DFT results

rhombohedral Ni9YLa2 (R-3m) (under +2.25% shear between [0001] and [1-100]) was studied in r2SCAN, where its density of states within about 0.4 eV of the Fermi level equals 0.926 states/eV per atom, its energy relative to the unstrained cell equals 1.029 meV/atom and its shear stress equals 0.995 GPa.

Within PBEsol, CoPtIr2Ge2Si6 (Pm) (-3% biaxial strain in the (001) plane) is found to have a density of states within about 0.4 eV of the Fermi level of 0.293 states/eV per atom, an energy relative to the unstrained cell of 11.96 meV/atom and a mean in-plane stress, positive in tension of -4.135 GPa.

Within r2SCAN, orthorhombic CdCu2GeS2Te2 (Ama2) ((100)-plane biaxial strain: +0.8%) is found to have a density of states within about 0.4 eV of the Fermi level of 0.115 states/eV per atom, an energy relative to the unstrained cell of 1.039 meV/atom and a mean in-plane stress, positive in tension of 0.910 GPa.

Within LDA, monoclinic TiPd3TeSe7 (Cm) (in the Pt3TiTeSe7 lattice) is found to have a density of states within about 0.4 eV of the Fermi level of 0.392 states/eV per atom.

Within r2SCAN, La2BiTe (Fddd) is found to have a density of states within about 0.4 eV of the Fermi level of 0.522 states/eV per atom.

Within revTPSS, CaCdCu4O6 (Pmm2) (-0.5% biaxial strain in the (001) plane) is found to have a density of states within about 0.4 eV of the Fermi level of 0.290 states/eV per atom.

Ba2Mg4CoPt (Pm) was studied in r2SCAN, where its density of states within about 0.4 eV of the Fermi level equals 0.578 states/eV per atom, its spin polarisation near the Fermi level equals -6.82 %, its largest spin moment on one atom equals 1.811 μB and its energy relative to the Amm2 order with 67% unlike pairs equals 5.049 meV/atom.

Within optB86b-vdW, orthorhombic W4TaZrNb2Si4 (Amm2) is found to have a density of states within about 0.4 eV of the Fermi level of 0.708 states/eV per atom.

monoclinic Ni8RuFe3 (C2/m) was studied in LDA, where its density of states within about 0.4 eV of the Fermi level equals 1.182 states/eV per atom, its spin polarisation near the Fermi level equals -27.77 % and its largest spin moment on one atom equals 2.638 μB.

orthorhombic CuLa3 (Pnma) was studied in r2SCAN, where its density of states within about 0.4 eV of the Fermi level equals 1.176 states/eV per atom.

tetragonal Pt9Zr2Mg (P4/mmm) ((110)-plane biaxial strain: +1%) was studied in HSE06, where its density of states within about 0.4 eV of the Fermi level equals 0.438 states/eV per atom, its energy relative to the unstrained cell equals 3.961 meV/atom and its mean in-plane stress, positive in tension equals 3.966 GPa.

orthorhombic Pt2RhNiMg4Sb4 (I222) was studied in HSE06, where its density of states within about 0.4 eV of the Fermi level equals 0.377 states/eV per atom.

CaCuCl4 (I4/mcm) was studied in AM05, where its density of states within about 0.4 eV of the Fermi level equals 0.395 states/eV per atom.

monoclinic Ni5CoFe6 (P2/m) (pressure: 6 GPa) was studied in PBEsol, where its density of states within about 0.4 eV of the Fermi level equals 0.980 states/eV per atom, its spin polarisation near the Fermi level equals -12.65 % and its largest spin moment on one atom equals 2.472 μB.

cubic Ru2Ba2O7 (Fd-3m) was studied in r2SCAN-L, where its density of states within about 0.4 eV of the Fermi level equals 0.889 states/eV per atom.

Within PBEsol, tetragonal ordered In4.5Ga0.5Pb (P4/mmm) (+1.5% equibiaxial strain in (010), other strain components zero) is found to have a density of states within about 0.4 eV of the Fermi level of 0.482 states/eV per atom, an energy relative to the unstrained cell of 3.740 meV/atom and a mean in-plane stress, positive in tension of 1.497 GPa.

Within rVV10, monoclinic TaHf3S2Te5Se (Pm) ((010)-plane biaxial strain: +3%) is found to have a density of states within about 0.4 eV of the Fermi level of 0.412 states/eV per atom, an energy relative to the unstrained cell of 9.743 meV/atom and a mean in-plane stress, positive in tension of 1.742 GPa.

As (C2/m) was studied in HSE06+D3(BJ), where its density of states within about 0.4 eV of the Fermi level equals 0.078 states/eV per atom, its shear modulus (Hill average) equals 49.82 GPa, its Young's modulus (Hill average) equals 118.6 GPa and its Poisson's ratio (Hill average) equals 0.190. Measurements on As (R-3m) find a Young's modulus of 39.8 GPa.

Within rSCAN, trigonal Zn2Au2Pb3P4 (P-3m1) (under +3.6% shear between [11-20] and [0001]) is found to have a density of states within about 0.4 eV of the Fermi level of 0.181 states/eV per atom.

monoclinic Cu9PtAg2Ni3 (Cm) was studied in HSE06, where its density of states within about 0.4 eV of the Fermi level equals 0.243 states/eV per atom, its spin polarisation near the Fermi level equals -6.14 % and its largest spin moment on one atom equals 0.940 μB.

monoclinic B6N5Sb (Cm) was studied in GFN1-xTB (tight binding), where its density of states within about 0.4 eV of the Fermi level equals 0.167 states/eV per atom.

monoclinic Al4Ni6Rh3Ag3 (Cm) was studied in HSE06, where its density of states within about 0.4 eV of the Fermi level equals 0.466 states/eV per atom.

Within MS1, monoclinic Co2Ti5 (C2/c) (remark: doubtful: the average over energy may be far from the value at the Fermi level itself, and can even change the other way) is found to have a density of states within about 0.4 eV of the Fermi level of 0.899 states/eV per atom.

Pt2Ni2AgRu3 (P1) was studied in r2SCAN (remark: doubtful: the average over energy may be far from the value at the Fermi level itself, and can even change the other way), where its density of states within about 0.4 eV of the Fermi level equals 1.289 states/eV per atom.